crystal, case, theory, remark, "E_t − E_v (0/-2), 4H-SiC [eV]"
O vacancy with added NH near the interface of SiO2 on the polar faces of 4H-SiC (model 3), "depth 0.8 Å from interface 1 into amorphous SiO₂, 4H-SiC Si face (0001)", TASK, one site in one model; one charge is only metastable; the passivant doesn't stay bonded at the defect; the same calculation in HSE06 missed its lab check, 3.00